Compound  System  Method  Remark  Result
gallium zinc oxide (amorphous, 1 Ga per 1 Zn)  O atom (bonded to 2 Ga and 1 Zn; 2.70 Å from the defect) at an O vacancy with one H 3.9 Å away (charge -1; as H on metal; the missing O was bonded to 3 Ga; the metals nearest to the vacant site are Ga at 1.3 Å, Ga at 1.5 Å, Zn at 1.8 Å, Zn at 3.2 Å and Zn at 3.3 Å)  HSE06 on r2SCAN geometries  such values missed their lab check; a learned potential made the glass; metals trap two of the electrons  ¹⁷O QCC (C_Q) 3.01 MHz
amorphous InGaZnO_x (In/Ga/Zn molar ratio 5/1/3)  O atom (bonded to 2 In, 1 Ga and 1 Zn; 3.16 Å from the defect) at an O vacancy holding two H (charge 0; as two H on metals; the missing O was bonded to 2 In, 1 Ga and 1 Zn; nearest metals Zn at 2.1 Å, Ga at 2.1 Å, In at 2.2 Å, In at 2.3 Å and In at 3.4 Å)  HSE06 on r2SCAN geometries  such values missed their lab check; a learned potential made the glass  ¹⁷O QCC (C_Q) 3.72 MHz
amorphous InGaZnO_x (In/Ga/Zn molar ratio 5/1/6)  O atom (bonded to 1 In, 1 Ga and 2 Zn; 3.65 Å from the defect) at interstitial H (charge +1; as a hydroxyl; nearest metals Zn at 2.4 Å, Zn at 2.4 Å, In at 2.6 Å, Ga at 2.7 Å and In at 2.9 Å)  HSE06 on r2SCAN geometries  such values missed their lab check; a learned potential made the glass  ¹⁷O QCC (C_Q) -3.38 MHz
amorphous InGaZnO_x (In/Ga/Zn molar ratio 2/3/1)  O atom (bonded to 3 In and 1 Ga at 1.99 to 2.30 Å), defect-free, melt-quenched sample 5  HSE06 on r2SCAN geometries  such values missed their lab check; a learned potential made the glass; the sign means little, as η is near 1  ¹⁷O QCC (C_Q) -2.12 MHz
amorphous InGaZnO_x (In/Ga/Zn molar ratio 2/1/2)  O atom (bonded to 1 In, 1 Ga and 2 Zn; 3.90 Å from the defect) at interstitial H (charge +1; as a hydroxyl; nearest metals Zn at 2.5 Å, Zn at 2.5 Å, Ga at 2.5 Å, In at 2.7 Å and In at 3.2 Å)  r2SCAN  such values missed their lab check; a learned potential made the glass  ¹⁷O QCC (C_Q) 2.27 MHz; η (EFG) 0.53
indium gallium oxide (amorphous, 1 In per 1 Ga)  O atom (bonded to 2 In and 1 Ga at 1.84 to 2.13 Å), defect-free, melt-quenched sample 8  r2SCAN  such values missed their lab check; a learned potential made the glass  ¹⁷O QCC (C_Q) 5.53 MHz; η (EFG) 0.42
indium zinc oxide (amorphous, 1 In per 1 Zn)  O atom (bonded to 2 In and 1 Zn; 1.53 Å from the defect) at interstitial H (charge +1; as a hydroxyl; nearest metals In at 2.6 Å, Zn at 2.6 Å, In at 2.6 Å, In at 2.7 Å and In at 3.2 Å)  r2SCAN  such values missed their lab check; a learned potential made the glass  ¹⁷O QCC (C_Q) 2.86 MHz; η (EFG) 0.10
amorphous In-Ga oxide (In:Ga = 1:2)  O atom (bonded to 3 In and 1 Ga; 2.70 Å from the defect) at interstitial H (charge -1; as H on metal; nearest metals Ga at 1.7 Å, In at 1.9 Å, In at 2.4 Å, Ga at 2.9 Å and Ga at 3.4 Å)  LAK on r2SCAN geometries  such values missed their lab check; a learned potential made the glass; usually not the lowest form at this charge  ¹⁷O QCC (C_Q) -2.03 MHz
amorphous In-Zn oxide (In:Zn = 5:1)  O atom (neighbours In at 2.14 Å (which has 6 O), In at 2.17 Å (5 O), In at 2.20 Å (6 O), In at 2.46 Å (6 O); 3.7 Å from the defect) at an O vacancy holding one H (charge -1; as H on metal; the missing O was bonded to 3 In; nearest metals In at 1.7 Å, In at 2.0 Å, In at 2.3 Å, In at 2.9 Å and Zn at 3.4 Å)  r2SCAN  such values missed their lab check; a learned potential made the glass; the structure isn't a minimum in HSE06; it may ionize in a larger cell; metals trap two of the electrons, and in HSE06 such forms are almost never as stable as charge +1  ¹⁷O QCC (C_Q) 2.63 MHz; η (EFG) 0.43
indium gallium oxide (amorphous, 2 In per 1 Ga)  O atom (bonded to 2 In and 1 Ga; 1.52 Å from the defect) at an O vacancy holding two H (charge +2; as one H on metal and a hydroxyl; the missing O was bonded to 1 In and 2 Ga; nearest metals Ga at 1.8 Å, Ga at 2.0 Å, In at 2.6 Å, In at 3.3 Å and In at 3.3 Å)  HSE06 on r2SCAN geometries  such values missed their lab check; a learned potential made the glass; includes a lasting rearrangement of the glass; the sign means little, as η is near 1  ¹⁷O QCC (C_Q) 4.21 MHz
gallium zinc oxide (amorphous, 5 Ga per 1 Zn)  O atom (bonded to 2 Ga and 1 Zn at 1.84 to 1.96 Å), defect-free, melt-quenched sample 5  r2SCAN  such values missed their lab check; a learned potential made the glass  ¹⁷O QCC (C_Q) 5.00 MHz; η (EFG) 0.13
amorphous InGaZnO_x (In/Ga/Zn molar ratio 4/1/1)  O atom (bonded to 4 In; 3.07 Å from the defect) at an O vacancy with one H 4.2 Å away (charge -1; as H on metal; the missing O was bonded to 1 In and 2 Ga; the metals nearest to the vacant site are Zn at 1.7 Å, In at 1.8 Å, In at 2.3 Å, In at 2.4 Å and Ga at 3.5 Å)  r2SCAN  such values missed their lab check; a learned potential made the glass; metals trap two of the electrons, and in HSE06 such forms are almost never as stable as charge +1  ¹⁷O QCC (C_Q) -1.94 MHz; η (EFG) 0.24
amorphous InGaZnO_x (In/Ga/Zn molar ratio 1/2/1)  O atom (neighbours Zn at 1.93 Å (which has 4 O), Ga at 1.96 Å (4 O), In at 2.14 Å (5 O), In at 2.58 Å (6 O); 2.04 Å from the defect) at an O vacancy with one H 3.9 Å away (charge -1; as H on metal; the missing O was bonded to 1 In, 2 Ga and 1 Zn; the metals nearest to the vacant site are Ga at 1.8 Å, In at 2.0 Å, In at 2.2 Å, Zn at 2.5 Å and In at 3.2 Å)  HSE06 on r2SCAN geometries  such values missed their lab check; a learned potential made the glass; the structure isn't a minimum in HSE06; metals trap two of the electrons, and in HSE06 such forms are almost never as stable as charge +1  ¹⁷O QCC (C_Q) 3.74 MHz; η (EFG) 0.60
amorphous InGaZnO_x (In/Ga/Zn molar ratio 3/2/1)  O atom (bonded to 4 In at 2.09 to 2.30 Å), defect-free, melt-quenched sample 8  HSE06 on r2SCAN geometries  such values missed their lab check; a learned potential made the glass  ¹⁷O QCC (C_Q) 2.94 MHz
amorphous InGaZnO_x (In/Ga/Zn molar ratio 1/3/6)  O atom (bonded to 1 Ga and 3 Zn; 3.45 Å from the defect) at interstitial H (charge -1; as a hydroxyl; nearest metals Zn at 2.6 Å, Zn at 2.7 Å, Zn at 2.9 Å, Ga at 3.0 Å and In at 3.2 Å)  HSE06 on r2SCAN geometries  such values missed their lab check; a learned potential made the glass; it may ionize in a larger cell; metals trap two of the electrons, and in HSE06 such forms are almost never as stable as charge +1  ¹⁷O QCC (C_Q) -1.91 MHz
amorphous InGaZnO_x (In/Ga/Zn molar ratio 1/4/1)  O atom (bonded to 2 Ga and 1 Zn; 3.46 Å from the defect) at interstitial H (charge +1; as a hydroxyl; nearest metals Ga at 2.4 Å, Ga at 2.4 Å, Ga at 2.8 Å, Zn at 3.0 Å and Ga at 3.1 Å)  LAK on r2SCAN geometries  such values missed their lab check; a learned potential made the glass; the sign means little, as η is near 1  ¹⁷O QCC (C_Q) 3.93 MHz